We ran LDA on BaSnCl4 (R-3m) and found that its hole effective mass mh* harmonically averaged over directions is 2.062 m_e.
When SnGe2SiO8 (C2/m) (+3% equibiaxial strain in (001)) is calculated with r2SCAN+D3(BJ), the hole effective mass mh* harmonically averaged over directions is 1.540 m_e.
When Na4SSe (P4/mmm) (+2% biaxial strain in the (001) plane) is calculated with AM05, the hole effective mass mh* harmonically averaged over directions is 0.869 m_e.
We ran r²SCAN on In2Ga2P3As (R3m) (-3% strain applied along the [0001] axis) and found that its hole effective mass mh* harmonically averaged over directions is 0.193 m_e, its strain energy per atom is 9.213 meV per atom and its uniaxial stress (tension positive) is -4.098 GPa.
When InAlO3 (P63/mmc) is calculated with LDA, the hole effective mass mh* harmonically averaged over directions is 1.448 m_e.
When MgSn2GeO4 (Cm) is calculated with rev-vdW-DF2 (remark: doubtful), the hole effective mass mh* harmonically averaged over directions is 2.554 m_e.
When ZnGeO2 (C2/m) is calculated with rev-vdW-DF2, the hole effective mass mh* harmonically averaged over directions is 0.878 m_e.
When GaAl2BN4 (P3m1) is calculated with PBEsol, the hole effective mass mh* harmonically averaged over directions is 0.776 m_e.